DFT results

- Ca$_{3}$RuO$_{6}$ (space group P2$_{1}$/c): r²SCAN strongest hopping in the frontier d bands 0.098 eV, spread of the frontier d orbitals' levels 0.06 eV, width W of the frontier d bands 0.93 eV, dimensions in which the strong hoppings join the ions 3
- Ra$_{3}$RuO$_{6}$ (space group C2/m): r²SCAN strongest hopping in the frontier d bands 0.064 eV, spread of the frontier d orbitals' levels 0.10 eV, width W of the frontier d bands 0.83 eV, dimensions in which the strong hoppings join the ions 3